{"formula": "bare, unpassivated (001) surface of the monoclinic polymorph of HfO2", "case": "surface Hf atom (bonded to 6 O; 0.9 Å below the adsorbate-free surface's top heavy atom) beside intact adsorbed trisilylamine, areal coverage of 0.95 per square nanometer", "xc": "PBEsol ΔSCF on r²SCAN+rVV10 geometries", "remark": "its lab check passed, but had no case like this; the surface is metastable, as it has a lower form; at best metastable, as a reacted form is lower; a bond of the surface opens; less sure for a transition metal in a compound", "XPS chemical shift of Hf 4f7/2 from the substrate component [eV]": 0.10}